Calculated properties

AgSn2Sb (R-3m), P2/m order with 50% unlike pairs
functional: DFT-r2SCAN
calculated electronic band gap: 0.00 eV

tetragonal Ti₃Pt₄Bi₄ (I-42m, No. 121), +2% biaxial strain in (100), no Poisson relaxation
functional: TASK
calculated electronic band gap: 0.63 eV